Task: estimate the r²SCAN result for an Au dopant on a Pt site in tetragonal PtO (1-in-16 replacement) (remark: doubtful).
Answer: substitution energy E_sub 0.7 eV

Task: estimate the PBE result for O substituting for N (site 2 of 4) in In5GaN6 (Pmm2) (1 in 12).
Answer: substitution energy E_sub -2.5 eV

Q: What does AM05 give for an As dopant on a S site (site 3 of 3) in trigonal ordered CdS0.75Se0.25 (P3m1) (1-in-12 replacement) (remark: doubtful: it includes the strain energy of another functional's geometry)?
A: The substitution energy E_sub is 2.2 eV.

Q: What does MACE-MPA-0 (machine-learned potential) give for a Zn dopant on an Y site in monoclinic AlYIn2N4 (Pm) (1-in-4 replacement)?
A: The substitution energy E_sub is 3.2 eV.

Task: estimate the SevenNet-l3i5+D3(BJ) (machine-learned potential) result for Sb substituting for S in Ga4Te2SeS (P3m1) (1 in 4).
Answer: substitution energy E_sub 1.4 eV

Q: What does PBE give for V substituting for Ta in a sheet of TaWSe4 (1 in 6)?
A: The substitution energy E_sub is 0.4 eV.

Q: What does PBE give for a Te dopant on a Sb site (site 4 of 8) in monoclinic ordered In0.375Al0.625Sb (Pm) (1-in-16 replacement) (remark: doubtful: it includes the strain energy of another functional's geometry)?
A: The substitution energy E_sub is 0.3 eV.

Task: estimate the RPBE result for a Co dopant on a Fe site (site 1 of 2) in rhombohedral Fe2BiLaO6 (R3) (1-in-6 replacement) (remark: doubtful: it includes the strain energy of another functional's geometry).
Answer: substitution energy E_sub 1.4 eV

Task: estimate the r2SCAN+rVV10 result for a Si dopant on a P site (next to 2 Cd and 2 Ta) in orthorhombic TaGaCd2P4 (Pmm2) (1-in-16 replacement).
Answer: substitution energy E_sub 2.3 eV

Task: estimate the PBE result for a Ni dopant on a Co site in tetragonal Co2SrAs2 (I4/mmm) (1-in-10 replacement).
Answer: substitution energy E_sub -0.1 eV

Q: What does MACE-MPA-0 (machine-learned potential) give for a Ni dopant on a Co site in B20 CoSi (P213) (1-in-16 replacement)?
A: The substitution energy E_sub is 0.2 eV.

Q: What does SevenNet-0 (machine-learned potential) give for a S dopant on a C site in rhombohedral TaTiCN (R3m) (1-in-7 replacement)?
A: The substitution energy E_sub is 0.3 eV.